{"formula": "CeAuCd", "sg": "P6̄2m", "xc": "r2SCAN meta-GGA", "electron occupation of the 4d subshell per cadmium atom": 9.9, "Cd 4d-band center vs. E_F (occupied states) [eV]": -9.00}
{"formula": "Na2CaCdF6", "sg": "P21/c", "xc": "r²SCAN shifted to the HSE06 gap", "refractive index n (λ → ∞)": 1.43, "ion-clamped dielectric constant": 2.03, "real refractive index (589 nm)": 1.43, "birefringence in the long-wavelength limit": 0.005, "birefringence (λ = 589 nm)": 0.005, "V-number": 84}
{"formula": "CuAl2S4", "sg": "Fd-3m", "xc": "r2SCAN meta-GGA", "S-site field-gradient asymmetry parameter": 0.00, "absolute value of the nuclear quadrupole coupling constant of sulfur [MHz]": 3.80, "frequency of the uppermost S NQR line [MHz]": 1.90}
{"formula": "Sr₂U(SeH)Se₄", "sg": "Cmc2₁", "xc": "r²SCAN+rVV10", "⟨q_Bader⟩(Sr) [e]": 1.52, "⟨q_Bader⟩(U) [e]": 1.97, "⟨q_Bader⟩(H) [e]": -0.04, "⟨q_Bader⟩(Se) [e]": -1.00}
{"formula": "Hf6CoGa2", "sg": "P-62m", "xc": "r2SCAN meta-GGA", "remark": "metallic, and in good metals electrons carry most of the heat", "ratio of bulk to shear moduli (K/G)": 1.88, "speed of sound (longitudinal) [km/s]": 4.21, "S-wave velocity V_S [km/s]": 2.35, "mean sound speed [km/s]": 2.61, "Θ_D [K]": 291, "minimal lattice thermal conductivity (k_min) [W m⁻¹ K⁻¹]": 0.69}
{"formula": "Ba8RhAs3Br4", "sg": "R-3m", "xc": "r²SCAN+rVV10", "calculated E_gap [eV]": 1.7}
{"formula": "Zr₆C₅O", "sg": "C2/m", "xc": "r2SCAN meta-GGA", "volume-normalised absorption cross-section of a small spherical particle in water over 400–700 nm [μm²/μm³]": 14, "volume-normalised absorption cross-section of a small spherical particle in water over 700–1350 nm [μm²/μm³]": 13}
{"formula": "U2Co3BeSi4", "sg": "P-4m2", "xc": "r2SCAN meta-GGA", "E_form [eV per atom]": -0.5}